DFT results

When hexagonal CdS (ε_biax = +1.5% in the (11-20) plane, all other strains zero) is calculated with Stillinger-Weber (force field), the energy relative to the unstrained cell is 5.141 meV/atom and the mean in-plane stress, positive in tension is 2.156 GPa.
When Mg2Pd3Sb [P-3m1] (biaxial ε_∥ = +1.2%, (0001) plane) is calculated with r²SCAN (remark: doubtful), the energy relative to the unstrained cell is 3.250 meV/atom.
We ran SevenNet-l3i5+D3(BJ) (machine-learned potential) on tetragonal PbTiO3 [P4mm] (+1.5% uniaxial strain along [110], other dimensions held) and found that its energy relative to the unstrained cell is 2.240 meV/atom and its uniaxial stress, positive in tension is 3.643 GPa.
When half-Heusler TiPtGe [F-43m] (ε_biax = +3% in the (110) plane, all other strains zero) is calculated with GGA-PBEsol, the energy relative to the unstrained cell is 34.32 meV/atom and the mean in-plane stress, positive in tension is 9.865 GPa.
We ran GGA-PBEsol on ordered PbS0.4Se0.4Te0.2 [R3m] (uniaxial strain ∥ [0001]: +2%, transverse dimensions constant) and found that its energy relative to the unstrained cell is 2.646 meV/atom and its uniaxial stress, positive in tension is 1.491 GPa.
We ran MACE-MPA-0 (machine-learned potential) on KLuO2 [P63/mmc] (sheared by +2.25% between the [1-100] and [11-20] axes) and found that its energy relative to the unstrained cell is 1.669 meV/atom and its shear stress is 1.534 GPa.
When CdHgZn2Se4 [P3m1] (+4.5% shear strain between [11-20] and [1-100]) is calculated with PET-OMAD-S (machine-learned potential), the energy relative to the unstrained cell is 2.780 meV/atom and the shear stress is 0.767 GPa.
We ran GGA-PBEsol on In2GaN3 [P-3m1] (ε_biax = +2% in the (0001) plane, all other strains zero) and found that its energy relative to the unstrained cell is 12.48 meV/atom and its mean in-plane stress, positive in tension is 8.558 GPa.
We ran PET-MAD-S 1.6+D3(BJ) (machine-learned potential) on ordered RbAl0.25Ga0.75Si0.5Ge0.5 [Imm2] (uniaxial strain ∥ [001]: +2.4%, transverse dimensions constant) and found that its energy relative to the unstrained cell is 5.273 meV/atom and its uniaxial stress, positive in tension is 2.340 GPa.
We ran r²SCAN on AuBiS2 [R-3m] (biaxial ε_∥ = -1.5%, (0001) plane) and found that its energy relative to the unstrained cell is 2.066 meV/atom and its mean in-plane stress, positive in tension is -0.780 GPa.
When CdAs2 [I4122] (under uniaxial strain of -0.8% in the [001] direction) is calculated with LDA, the energy relative to the unstrained cell is 0.331 meV/atom and the uniaxial stress, positive in tension is -0.518 GPa.
We ran vdW-DF-cx on ordered CaAuAs0.5P0.5 [P3m1] (sheared by +1.8% between the [0001] and [11-20] axes) and found that its energy relative to the unstrained cell is 0.628 meV/atom and its shear stress is 0.524 GPa.
When ordered Ga0.8Al0.2P0.8As0.2 [Imm2] (biaxial ε_∥ = +0.8%, (010) plane) is calculated with BEEF-vdW, the energy relative to the unstrained cell is 1.159 meV/atom and the mean in-plane stress, positive in tension is 1.284 GPa.
We ran r²SCAN on CuPt-ordered In0.5Al0.5P (biaxial ε_∥ = -1%, (0001) plane) and found that its energy relative to the unstrained cell is 2.492 meV/atom and its mean in-plane stress, positive in tension is -1.750 GPa.
When β-Li3Sb (sheared by +2.4% between the [110] and [001] axes) is calculated with GGA-PBEsol, the energy relative to the unstrained cell is 1.546 meV/atom and the shear stress is 1.209 GPa.
We ran r²SCAN on BSi2As [I-42d] (biaxial ε_∥ = -0.75%, (001) plane) and found that its energy relative to the unstrained cell is 1.376 meV/atom and its mean in-plane stress, positive in tension is -1.816 GPa.
We ran MS1 on ordered Cd0.25Zn0.75S [Amm2] (biaxial ε_∥ = -0.8%, (001) plane) and found that its energy relative to the unstrained cell is 0.916 meV/atom and its mean in-plane stress, positive in tension is -0.668 GPa.
When BaGaAlSe4 [P4/nbm] (biaxial ε_∥ = +1.5%, (001) plane) is calculated with r²SCAN, the energy relative to the unstrained cell is 2.355 meV/atom and the mean in-plane stress, positive in tension is 0.833 GPa.
We ran r²SCAN on ordered RbCl0.25Br0.75 [Pm-3m] (under uniaxial strain of -1.2% in the [110] direction) and found that its energy relative to the unstrained cell is 0.245 meV/atom and its uniaxial stress, positive in tension is -0.163 GPa.
We ran TM on Ga2AlNP2 [P3m1] (biaxial ε_∥ = +2%, (0001) plane) (remark: doubtful: the result may have an error that comes from the set-up or the analysis) and found that its energy relative to the unstrained cell is 11.32 meV/atom.
We ran GGA-PBEsol on TiAuIn [F-43m] (ε_biax = +3% in the (001) plane, all other strains zero) and found that its energy relative to the unstrained cell is 26.76 meV/atom and its mean in-plane stress, positive in tension is 6.699 GPa.
When ferroelectric LiNbO3 (biaxial ε_∥ = +2%, (0001) plane) is calculated with GGA-PBEsol, the energy relative to the unstrained cell is 5.455 meV/atom and the mean in-plane stress, positive in tension is 4.012 GPa.
We ran r2SCAN+D3(BJ) on HfSnPt2Se8 [P2/m] (under uniaxial strain of -2.4% in the [100] direction) and found that its energy relative to the unstrained cell is 4.356 meV/atom and its uniaxial stress, positive in tension is -2.414 GPa.
When AgInTe2 [I-42m] (biaxial ε_∥ = +0.5%, (110) plane) is calculated with GGA-PBEsol, the energy relative to the unstrained cell is 0.239 meV/atom and the mean in-plane stress, positive in tension is 0.230 GPa.
When NiAs-type BaO [P63/mmc] (biaxial ε_∥ = +1%, (10-10) plane) is calculated with r²SCAN, the energy relative to the unstrained cell is 1.472 meV/atom and the mean in-plane stress, positive in tension is 1.319 GPa.
When Nb4Mn [I4/m] (biaxial ε_∥ = +2%, (001) plane) is calculated with PET-MAD-S 1.6 (machine-learned potential), the energy relative to the unstrained cell is 12.82 meV/atom and the mean in-plane stress, positive in tension is 5.935 GPa.
We ran EAM (force field) on L10 AuCu [P4/mmm] (-2.4% uniaxial strain along [001]) and found that its energy relative to the unstrained cell is 0.533 meV/atom and its uniaxial stress, positive in tension is -0.442 GPa.
We ran SevenNet-0 (machine-learned potential) on FeCo4Mn [P6/mmm] (under uniaxial strain of -1.2% in the [0001] direction) and found that its energy relative to the unstrained cell is 1.326 meV/atom and its uniaxial stress, positive in tension is -3.210 GPa.
When ordered ZnSn0.5Si0.5As2 [I-42m] (biaxial ε_∥ = -1.6%, (001) plane) is calculated with r²SCAN, the energy relative to the unstrained cell is 4.229 meV/atom and the mean in-plane stress, positive in tension is -1.865 GPa.
We ran EAM (force field) on FeNi3Al4 [P4/mmm] (biaxial ε_∥ = -1.2%, (100) plane) and found that its energy relative to the unstrained cell is 0.307 meV/atom and its mean in-plane stress, positive in tension is -0.037 GPa.
When HfPtPdCu [I-4m2] (+2.4% biaxial strain in the (001) plane) is calculated with r²SCAN (remark: doubtful), the energy relative to the unstrained cell is 12.74 meV/atom.
When ordered Y3Al0.5Ga0.5N [Fm-3m] (sheared by +6.75% between the [110] and [001] axes) is calculated with PET-OMat-S (machine-learned potential), the energy relative to the unstrained cell is 19.54 meV/atom and the shear stress is 4.285 GPa.